DFT results

strontium titanium vanadium oxide (Sr₂TiVO₆) [P4/mmm] by GGA-PBE → V/N 11.9 Å^3/atom
Ta₂WCN₂ [Pm] by r2SCAN meta-GGA → V/N 11.4 Å^3/atom
strontium zinc phosphide (SrZn₂P₂) [C2/m] by PET-OMat-S (machine-learned potential) → V/N 20.9 Å^3/atom
Sr₄Te₃Se [Pm3̄m] by PET-OMAD-S (machine-learned potential) → V/N 34.5 Å^3/atom
Ti₂OS₂ [P6̄m2] by GGA-PBEsol → V/N 15.1 Å^3/atom
Cd₄Te₂SeS [P4̄2m] by SevenNet-l3i5 (machine-learned potential) → V/N 32.0 Å^3/atom
intermetallic Fe₂PtNi [Pmmm] by EAM (force field) → V/N 11.8 Å^3/atom
In₃GaAs₂P₂ [Amm2] by PBE+D3(BJ) → V/N 25.6 Å^3/atom